Simulation summary

We ran DD-r2SCANH on a chromium-on-silicon substitution in β-Si3N4 (1 of 12 replaced) and found that its calculated gap between filled and empty levels is 3.527 eV, its net spin moment of the cell is 2 μB and its largest spin moment on one atom is 1.975 μB.